Compound; Symmetry; Method; Result
Hf2ZrCo2; P4/mbm, no. 127; r2SCAN meta-GGA; "magnitude of the Zr quadrupole coupling constant 48.0 MHz; highest zero-field quadrupole resonance frequency of the Zr nuclei 14.4 MHz; V_zz(Co) 6.22 ×10²¹ V/m²; EFG asymmetry (Co) 0.31; magnitude of the Co quadrupole coupling constant 63.2 MHz; highest zero-field quadrupole resonance frequency of the Co nuclei 13.4 MHz"
Eu2RuH6; Fm-3m, no. 225; r2SCAN meta-GGA; "energy separation to the next valence band of the same spin 0.00 eV; energy spacing ΔE between the α- and β-spin valence-band tops 2.38 eV"
Fr2Np2O7; C2/m, no. 12; r2SCAN+U; "avg. Bader vol. (Fr) 38.5 Å3; avg. Bader vol. (Np) 14.8 Å3; avg. Bader vol. (O) 16.3 Å3"
KZnPuTe3; Cmcm, no. 63; r2SCAN+rVV10; J_s 0.29 T